CuPtLa (Pnma, #62) was studied in r2SCAN, where its density equals 10.62 g/cm³, its energy relative to the most stable decomposition products equals 47 meV/atom, its cohesion energy equals 5.30 eV/atom and its density of states at the Fermi level equals 0.57 per eV per atom.
HfPtCu (P-62m) was studied in r2SCAN, where its density equals 14.71 g/cm³, its energy relative to the most stable decomposition products equals 110 meV/atom, its cohesion energy equals 6.03 eV/atom and its density of states at the Fermi level equals 0.56 per eV per atom.
Within r2SCAN, BeLiBN2 (P3m1, #156) is found to have a density of 2.72 g/cm³, an energy relative to the most stable decomposition products of 162 meV/atom and a cohesion energy of 5.22 eV/atom.
In2Au3PtDy2 (R3m, #160) was studied in PBE, where its density equals 13.22 g/cm³ and its density of states at the Fermi level equals 0.47 per eV per atom.